Tin substituting for cobalt (Sn_Co) in C15 Co2Nb (1 out of 16) was studied in DFT-LDA (remark: doubtful: it includes the strain energy of another functional's geometry), where its substitution energy equals 0.67 eV.
Cadmium substituting for gallium (Cd_Ga) in SnGa2Te in I-42d, No. 122 (25% Cd doping) was studied in r²SCAN, where its lattice parameter c equals 12.51 Å, its average bond length at the dopant site (4 nearest neighbors) equals 2.818 Å and its relative change in volume per atom equals 3.412 %.
RhAsS in Pca2_1, No. 29 was studied in PET-OMat-S+D3(BJ) (machine-learned potential), where its E_form equals -0.73 eV/atom.
Within GGA-PBEsol, PdSrTe in P-6m2, No. 187 is found to have an E_form of -1.16 eV/atom.
Within WC, gold substituting for silver (Au_Ag) in AgLa3Mg2 in P4/mmm, No. 123 (1 out of 4) (remark: doubtful: it includes the strain energy of another functional's geometry) is found to have a substitution energy of -1.00 eV.
Within GGA-PBEsol, nickel substituting for palladium (Ni_Pd) (site 1 of 4) in BiAl2Pd9 in P4/mmm, No. 123 (1 out of 36) is found to have a substitution energy of 0.60 eV.
Within SOGGA11, AlZn2Ag4 in Cmmm, No. 65 (remark: doubtful) is found to have an electronic DOS in a window of about ±0.4 eV centered on the Fermi energy of 0.279 states/eV per atom.
The (10-11) surface of IrRh2In4 in R-3m (11.5 Å film) was studied in HSE, where its workfunction equals 4.10 eV.
Neutral antisite selenium on the cadmium sublattice (Se_Cd) (site 5 of 8) in ordered CdS0.25Se0.75 in Pm, No. 6 (32-atom host supercell, chemical potentials taken from the elemental phases) was studied in r²SCAN, where its ΔE_f equals 3.43 eV.
Within PBEsol+DMFT, CsCl-type PdMn (remark: not the ground state) is found to have a largest screened d-shell local moment in the paramagnetic phase of 3.977 μB and a largest instantaneous d-shell magnetic moment of 4.053 μB.
Barium substituting for potassium (Ba_K) in KFrCl2 in R-3m, No. 166 (1 out of 7) was studied in DD-RSH-CAM, where its maximum local spin moment equals 0.025 μB.
Niobium substituting for tantalum (Nb_Ta) in TaScSr2O6 in C2/m, No. 12 (1 out of 4) was studied in HSE, where its calculated largest E_g near the Fermi energy equals 4.803 eV and its calculated E_LUMO − E_HOMO equals 4.803 eV.
A neutral Nb vacancy in K3Nb2BiO9 in P-3m1 (30-atom cell) was studied in GGA-PBEsol (remark: doubtful: two programs disagree under PBEsol), where its maximum local spin moment equals 0.845 μB.
A neutral Au vacancy in HfAuZn4 in P6/mmm (36-atom cell, from the pure elements) was studied in HSE (remark: doubtful: it includes the strain energy of another functional's geometry), where its ΔE_f equals 1.84 eV.
A neutral Ga-on-Cr antisite (site 1 of 2) in Cr4AuGaC2 in P-6m2 (32-atom cell) was studied in GGA-PBEsol (remark: doubtful), where its electronic DOS in a window of about ±0.4 eV centered on the Fermi energy equals 0.874 states/eV per atom, its spin polarization P close to the Fermi level equals 8.84 %, its M_tot per cell equals 3.782 μB and its maximum local spin moment equals 0.777 μB.
Within rMS-RPBEl, an Ag2BaSiSe2Te2(110) slab in Fmm2, No. 42 (film thickness 7.3 Å) is found to have an ionisation energy of 5.15 eV.